{"compound": "Hg2Cr2O8·H2O", "space_group": "C2/c", "experimental value": "HgCrO4(H2O)0.5 (alloy, monoclinic, C2/c): density = 5.51 g/cm³", "method": "r²SCAN+rVV10", "energy above hull [meV/atom]": 1, "cohesive energy [eV/atom]": 3.92, "density [g/cm³]": 5.74, "formation energy with spin-orbit coupling [eV/atom]": -1.293}
{"compound": "Li₂PSe₄Tl", "space_group": "I4̄2m", "method": "r²SCAN+rVV10", "bulk over shear modulus": 2.17, "longitudinal sound speed [km/s]": 3.16, "transverse sound speed [km/s]": 1.69, "mean sound speed [km/s]": 1.89, "Debye temperature [K]": 194, "minimum lattice thermal conductivity [W/(m K)]": 0.43}
{"compound": "Cr₂MnV", "space_group": "Immm", "method": "r2SCAN", "unscreened plasma energy of free electrons [eV]": 3.01, "least unscreened plasma energy over polarisations [eV]": 2.45, "lowest plasmon [eV]": 11.41, "sunlight absorbed by an opaque piece [%]": 45, "daylight through a 10 nm film [%]": 17, "width of hyperbolic range [eV]": 0.00}
{"compound": "GaPt₄Sb₃Sr₂", "space_group": "P4̄m2", "method": "r2SCAN", "resistivity times mean free path along worst axis [×10⁻¹⁶ Ω m²]": 26.8}